| Compound | Case | Functional | Remark | Y 3d5/2 core ionization energy (relative to the vacuum level of the surface with no adsorbate, calibrated using one experimental peak) [eV] |
|---|---|---|---|---|
| clean Y₂O₃(111) (bixbyite, space group Ia-3) | surface Y atom (bonded to 5 O, and to O of the adsorbate; 0.8 Å below the adsorbate-free surface's top heavy atom; one of 2 alike) beside reacted MeOH (split into CH3O (on Y) and H (on O)), adsorbed at an areal density of 0.52/nm² | HSE06 ΔSCF on r²SCAN+rVV10 geometries | its lab check passed, but had no case like this; its calibration, in a metal, may not carry over; other products may be lower; less sure for a transition metal in a compound | 161.17 |